Computed values

Al2SnO5 in Cmcm was studied in r²SCAN shifted to the HSE06 gap, where its onset of direct absorption at 1 per μm equals 5.45 eV, its calculated onset above band gap equals 0.35 eV, its onset of direct absorption at 10 per μm equals 6.03 eV, its direct absorption at 589 nm equals 0.00 per μm and its efficiency of an ideal solar cell 0.5 μm thick by direct absorption equals 0.0 %. orthorhombic CuRbS3Th in Cmcm was studied in r²SCAN+rVV10 shifted to the HSE06 gap, where its onset of direct absorption at 1 per μm equals 3.37 eV, its calculated onset above band gap equals 0.38 eV, its onset of direct absorption at 10 per μm equals 3.86 eV, its direct absorption at 589 nm equals 0.00 per μm and its efficiency of an ideal solar cell 0.5 μm thick by direct absorption equals 2.0 %. Within r²SCAN shifted to the HSE06 gap, tetragonal BeH5K3 in I4/mcm is found to have an onset of direct absorption at 1 per μm of 5.03 eV, a calculated onset above band gap of 0.02 eV, an onset of direct absorption at 10 per μm of 6.06 eV, a direct absorption at 589 nm of 0.00 per μm and an efficiency of an ideal solar cell 0.5 μm thick by direct absorption of 0.0 %. monoclinic Cl6PaTl2 in P21/c was studied in r²SCAN+rVV10 shifted to the HSE06 gap, where its onset of direct absorption at 1 per μm equals 4.15 eV, its calculated onset above band gap equals 0.84 eV, its onset of direct absorption at 10 per μm equals 6.68 eV, its direct absorption at 589 nm equals 0.00 per μm and its efficiency of an ideal solar cell 0.5 μm thick by direct absorption equals 0.3 %. Within r²SCAN+U shifted to the HSE06 gap, NaUO3 in Pnma is found to have an onset of direct absorption at 1 per μm of 4.93 eV, a calculated onset above band gap of 1.16 eV, an onset of direct absorption at 10 per μm of 5.23 eV, a direct absorption at 589 nm of 0.00 per μm and an efficiency of an ideal solar cell 0.5 μm thick by direct absorption of 0.0 %. triclinic C18H38Cl4CrO4Zn2 in P-1 was studied in r²SCAN+rVV10 shifted to the HSE06 gap, where its onset of direct absorption at 1 per μm equals 6.27 eV, its calculated onset above band gap equals 2.63 eV, its onset of direct absorption at 10 per μm equals 7.64 eV, its direct absorption at 589 nm equals 0.00 per μm and its efficiency of an ideal solar cell 0.5 μm thick by direct absorption equals 0.0 %. Within r²SCAN+rVV10 shifted to the HSE06 gap, triclinic C10H10O7 in P-1 is found to have an onset of direct absorption at 1 per μm of 4.76 eV, a calculated onset above band gap of 0.22 eV, an onset of direct absorption at 10 per μm of 4.85 eV, a direct absorption at 589 nm of 0.00 per μm and an efficiency of an ideal solar cell 0.5 μm thick by direct absorption of 0.0 %. rhombohedral FeO3Y in R-3c was studied in r²SCAN+U shifted to the HSE06 gap, where its onset of direct absorption at 1 per μm equals 3.74 eV, its calculated onset above band gap equals 0.02 eV, its onset of direct absorption at 10 per μm equals 3.93 eV, its direct absorption at 589 nm equals 0.00 per μm and its efficiency of an ideal solar cell 0.5 μm thick by direct absorption equals 0.4 %.